crystal & system & theory & result \\
\hline
second transition state in the aqueous cleavage of the P-O bond of PH(O)(OCH2CH3)-OCH2CH3 by acid hydrolysis with H3O⁺ & 3 further explicit waters, etchant at 1 mol/L, associative path; at this point: H transfer & ωB97M-V/SMD//B3LYP-D4 & P-O Wiberg bond order (bond to the leaving group) 0.78; intrinsic atomic orbital charge on the central P 1.94 e; intrinsic atomic orbital charge on the leaving O -0.70 e \\
aqueous PO(OH)2-OSi(OH)3 & before any attack on the bond shown by the dash & ωB97M-V/SMD//B3LYP-D4 & P-O Wiberg bond order (bond to the leaving group) 0.75; intrinsic atomic orbital charge on the central P 2.28 e; intrinsic atomic orbital charge on the leaving O -0.98 e; HOMO energy -11.441 eV; LUMO energy (may be a diffuse state) 0.511 eV \\
second intermediate in the aqueous cleavage of the P-O bond of PO(OH)2-OPO(OH)2 (a cluster model of phosphosilicate glass) by HF2⁻ & 3 further explicit waters, etchant at 1 mol/L, associative path; at this point: adduct & ωB97M-V/SMD//B3LYP-D4 & P-O Wiberg bond order (bond to the leaving group) 0.51; intrinsic atomic orbital charge on the central P 2.28 e; intrinsic atomic orbital charge on the leaving O -0.99 e; P-F Wiberg bond order (new bond) 0.52 \\
third transition state in the aqueous cleavage of the P-O bond of PO(OH)2-OPO(OH)2 (a cluster model of phosphosilicate glass) by HF2⁻ & 3 further explicit waters, etchant at 1 mol/L, associative path; at this point: P-O breaks and 3 H transfers & ωB97M-V/SMD//B3LYP-D4 & P-O Wiberg bond order (bond to the leaving group) 0.46; intrinsic atomic orbital charge on the central P 2.26 e; intrinsic atomic orbital charge on the leaving O -1.00 e \\
PO(OH)$_{2}$-OPO(OH)$_{2}$ (solvent: water) & starting structure, before any attack on the bond at the dash & ωB97M-V/SMD//B3LYP-D4 & P-O Wiberg bond order (bond to the leaving group) 0.70; intrinsic atomic orbital charge on the central P 2.28 e; intrinsic atomic orbital charge on the leaving O -0.93 e; HOMO energy -11.633 eV; LUMO energy (may be a diffuse state) 0.634 eV \\
second transition state in the aqueous cleavage of the P-O bond of PO(OH)2-OSi(OH)3 (a cluster model of phosphosilicate glass) by water (helped by H3PO4) & 3 further explicit waters, etchant at 1 mol/L, associative path; at this point: P-O breaks and 2 H transfers & ωB97M-V/SMD//B3LYP-D4 & P-O Wiberg bond order (bond to the leaving group) 0.29; intrinsic atomic orbital charge on the central P 2.25 e; intrinsic atomic orbital charge on the leaving O -1.03 e \\